Computed values

crystal  symmetry  theory  result  experimental value
Li₂Se  P6₃mc  r2SCAN+D4  density 2.99 g/cm³; energy above competing phases 86 meV/atom  Li2Se (Fm-3m): density = 2.91 g/cm³
As₂O₃  Fdd2  r2SCAN+rVV10  density 4.03 g/cm³; cohesive energy 4.18 eV/atom  As2O3 (phase not stated): density = 3.86 g/cm³ (printed as specific gravity); As2O3 (arsenolite, Fd-3m): cohesive energy = 4.1007 eV per atom (0 K)
Mn2F5  P21  r2SCAN+U  density 3.92 g/cm³; energy above competing phases -1 meV/atom  Mn2F5 (phase not stated): density = 3.86 g/cm³ (powder, directly measured, not X-ray)
BiBr₂Pt₂Te  Pmmm  r2SCAN+rVV10  volume 28 Å³ per atom  -